[HSE06] tetrataenite (FeNi), +3.6% shear strain between [001] and [100]: frequency of the lowest Γ-point optical mode (negative values denote imaginary frequencies) = 215.2 cm-1